the sublimation 1/2 W2Cl10(s) → WCl5(g) (molecular crystal, space group P-1, 1 formula unit per primitive cell, hypothetical packing copied from the Mo analogue) was studied in r2SCAN-D4//rev-vdW-DF2 (remark: the same calculation in rev-vdW-DF2 missed its lab check on differences between like compounds; the crystal's electronic state is unsure), where its electronic sublimation energy (no vibrational corrections) equals 92.7 kJ mol⁻¹ and its enthalpy of sublimation at 298 K equals 87.8 kJ mol⁻¹.

Tricarbonyl(2,3-dimethylbutadiene)ruthenium adsorbed on a full inhibitor layer of trimethoxy(propyl)silane (bound by Si(nPr)(OMe)3 + H* → SiC5H13O2* + CH4O; 2.8 per nm²), less one molecule per cell, on non-crystalline SiO2 with 4.1 surface OH groups per square nanometer (1.45 nm² of surface per supercell) was studied in ωB97M-V//r2SCAN+rVV10 (remark: not checked against measurements; one patch of a glass that a learned potential made; the slab has a lower form), where its E_ads of the molecule (negative = bound) equals -0.93 eV.

Within RPBE on r2SCAN geometries, Si on Ta's site in Ta4N5 (I4/m) (rich limits set by the pure elements or spontaneous vacancies, ignoring other compounds) (remark: not checked against measurements) is found to have a dissolution energy of Si from bulk Si (Ta-rich) of 2.63 eV and a dissolution energy of Si from bulk Si (N-rich) of 0.86 eV.

W solute atom in the [001]-tilt Σ5 (210) symmetric grain boundary of bcc Mo (solute at the most compressed Mo site of the GB, 1 atom per 0.89 nm²) was studied in DFT-r2SCAN (remark: this method missed its lab check), where its solute segregation energy, referenced to a substitutional site in bulk Mo (negative values favour segregation) equals 0.08 eV.

Ru(CO)3 + CH3CH2I → Ru(C2H5)I(CO)3 (gas phase, oxidative addition) was studied in CCSD(T)//ωB97X-D3(BJ) (remark: the same calculation in ωB97M-V missed its lab check on transition metals' reaction enthalpies), where its reaction enthalpy ΔHr (298 K) equals -224.7 kJ mol⁻¹.

Ru(CH3C(CH)CHC(CH2)CH3)(EtCp) adsorbed on Ru(0001) was studied in rev-vdW-DF2 (remark: some starts fell apart, so it may be short-lived), where its shortest adsorbate-surface Ru-Ru bond length equals 2.48 Å, its minimum adsorbate–surface C–Ru distance equals 2.11 Å, its minimum adsorbate–surface H–Ru distance equals 1.97 Å, its largest C-C bond length inside the adsorbate equals 1.52 Å, its length of the longest Ru-C bond within the adsorbed species equals 2.28 Å and its C-H bond length of the adsorbed species equals 1.14 Å.

the gas-phase reaction SiMe2(OMe)2 → SiMe(OMe)2 + Me was studied in a collision-limit estimate on PBE0-D3(BJ) (remark: not checked against measurements), where its maximum possible log10 k∞ at 200 °C, k∞ in s⁻¹ equals -23.7, its maximum possible log10 k∞ at 300 °C, k∞ in s⁻¹ equals -16.3 and its maximum possible log10 k∞ at 400 °C, k∞ in s⁻¹ equals -11.2.

Within r2SCAN+rVV10, a 180° ferroelectric domain wall lying in the (10-10) plane of wurtzite MgTe (IDB*-type zigzag inversion domain boundary) (remark: not checked against measurements; small changes of the gap are unreliable) is found to have a calculated bandgap (of a single domain, on the supercell's k-mesh) of 3.2 eV, a calculated bandgap (with the walls, on the supercell's k-mesh) of 3.1 eV, a VBM position relative to the single-domain VBM of 0.06 eV and a conduction band edge energy referenced to the single-domain conduction band edge of 0.01 eV.